Simulation summary

- LuLaC2 [R-3m]: SevenNet-l3i5 (machine-learned potential) Voigt–Reuss–Hill shear modulus 47.82 GPa, Young's modulus (Voigt–Reuss–Hill average) 128.0 GPa, elastic stiffness constant C11 190.0 GPa, elastic stiffness constant C12 93.29 GPa, elastic stiffness constant C13 103.2 GPa, elastic stiffness constant C33 211.7 GPa
- MgB2GeO6 [R-3]: PET-OMat-S (machine-learned potential) Voigt–Reuss–Hill shear modulus 97.81 GPa, Young's modulus (Voigt–Reuss–Hill average) 240.4 GPa, elastic stiffness constant C11 375.9 GPa, elastic stiffness constant C12 107.0 GPa, elastic stiffness constant C13 50.09 GPa, elastic stiffness constant C33 223.9 GPa
- Pb6STe5 [P-3m1]: MACE-MPA-0 (machine-learned potential) Voigt–Reuss–Hill shear modulus 20.71 GPa, Young's modulus (Voigt–Reuss–Hill average) 52.84 GPa, elastic stiffness constant C11 65.49 GPa, elastic stiffness constant C12 22.30 GPa, elastic stiffness constant C13 30.25 GPa, elastic stiffness constant C33 56.23 GPa
- FeFrF6 [R-3m, #166]: HSE03 Voigt–Reuss–Hill shear modulus 4.75 GPa, Young's modulus (Voigt–Reuss–Hill average) 12.53 GPa, elastic stiffness constant C11 19.93 GPa, elastic stiffness constant C12 8.52 GPa, elastic stiffness constant C13 5.53 GPa, elastic stiffness constant C33 24.17 GPa
- CdPb3Se3Te [R3m, #160]: MACE-MPA-0 (machine-learned potential) Voigt–Reuss–Hill shear modulus 15.22 GPa, Young's modulus (Voigt–Reuss–Hill average) 41.03 GPa, elastic stiffness constant C11 61.20 GPa, elastic stiffness constant C12 38.90 GPa, elastic stiffness constant C13 35.33 GPa, elastic stiffness constant C33 64.21 GPa
- Cd2Hg2SSeTe2 [Cmm2]: LDA Voigt–Reuss–Hill shear modulus 14.24 GPa, Young's modulus (Voigt–Reuss–Hill average) 39.14 GPa, maximum zone-centre vibrational frequency of the computational cell 253.1 cm⁻¹, ν_VRH 0.375, longitudinal sound speed in the polycrystalline material 3.208 km/s, S-wave velocity of the polycrystalline material 1.435 km/s
- ScInSe3 [P21/m]: PET-OMAD-S (machine-learned potential) Voigt–Reuss–Hill shear modulus 14.40 GPa, Young's modulus (Voigt–Reuss–Hill average) 37.28 GPa, ν_VRH 0.294, longitudinal sound speed in the polycrystalline material 3.162 km/s, S-wave velocity of the polycrystalline material 1.708 km/s, elastic-constant Debye temperature T_D 189.9 K
- PtRb2 [Fm-3m, #225]: PET-MAD-S 1.6+D3(BJ) (machine-learned potential) Voigt–Reuss–Hill shear modulus 6.72 GPa, Young's modulus (Voigt–Reuss–Hill average) 17.95 GPa, elastic stiffness constant C11 31.07 GPa, elastic stiffness constant C12 11.65 GPa, elastic stiffness constant C44 5.24 GPa, ν_VRH 0.335
- Al3NiCuRu [P3m1, #156]: PET-OMat-S (machine-learned potential) Voigt–Reuss–Hill shear modulus 31.46 GPa, Young's modulus (Voigt–Reuss–Hill average) 88.40 GPa, elastic stiffness constant C11 269.4 GPa, elastic stiffness constant C12 113.0 GPa, elastic stiffness constant C13 86.15 GPa, elastic stiffness constant C33 285.7 GPa
- AlRuMo [I4mm, #107]: PET-MAD-S 1.6 (machine-learned potential) Voigt–Reuss–Hill shear modulus 100.9 GPa, Young's modulus (Voigt–Reuss–Hill average) 256.1 GPa, elastic stiffness constant C11 301.6 GPa, elastic stiffness constant C12 120.8 GPa, elastic stiffness constant C13 141.5 GPa, elastic stiffness constant C33 252.2 GPa
- In2AlGaAs2PSb [Pm, #6]: PBEsol Voigt–Reuss–Hill shear modulus 29.80 GPa, Young's modulus (Voigt–Reuss–Hill average) 76.57 GPa, maximum zone-centre vibrational frequency of the computational cell 385.4 cm⁻¹, GaAl3As2PSb–GaIn3As2PSb mixing energy (Pm endmembers as reference) -5.424 meV atom⁻¹, ν_VRH 0.285, empirically predicted hardness H_V 4.499 GPa
- HgAg2GeTe4 [I-42m, #121]: PBEsol Voigt–Reuss–Hill shear modulus 13.77 GPa, Young's modulus (Voigt–Reuss–Hill average) 37.65 GPa, elastic stiffness constant C11 59.17 GPa, elastic stiffness constant C12 40.78 GPa, elastic stiffness constant C13 42.10 GPa, elastic stiffness constant C33 56.24 GPa
- AgPd5Te [P4/mmm, #123]: PET-OMat-S (machine-learned potential) Voigt–Reuss–Hill shear modulus 35.15 GPa, Young's modulus (Voigt–Reuss–Hill average) 96.46 GPa, elastic stiffness constant C11 151.7 GPa, elastic stiffness constant C12 103.7 GPa, elastic stiffness constant C13 116.3 GPa, elastic stiffness constant C33 158.5 GPa
- RbKCl2F2 [Cmcm]: PET-MAD-S 1.6 (machine-learned potential) Voigt–Reuss–Hill shear modulus 8.61 GPa, Young's modulus (Voigt–Reuss–Hill average) 23.08 GPa, maximum zone-centre vibrational frequency of the computational cell 444.0 cm⁻¹, RbClF–KClF mixing energy (I4/mmm endmembers as reference) 6.004 meV atom⁻¹, ν_VRH 0.340, longitudinal sound speed in the polycrystalline material 3.587 km/s
- LaScSe2 [P4/mmm]: PET-OMat-S (machine-learned potential) Voigt–Reuss–Hill shear modulus 21.65 GPa, Young's modulus (Voigt–Reuss–Hill average) 58.70 GPa, elastic stiffness constant C11 98.32 GPa, elastic stiffness constant C12 84.93 GPa, elastic stiffness constant C13 20.88 GPa, elastic stiffness constant C33 160.5 GPa
- Ru3Ti3GeSi2 [P-62m, #189]: PET-OMat-S (machine-learned potential) Voigt–Reuss–Hill shear modulus 72.59 GPa, Young's modulus (Voigt–Reuss–Hill average) 193.0 GPa, elastic stiffness constant C11 298.7 GPa, elastic stiffness constant C12 123.2 GPa, elastic stiffness constant C13 162.4 GPa, elastic stiffness constant C33 212.3 GPa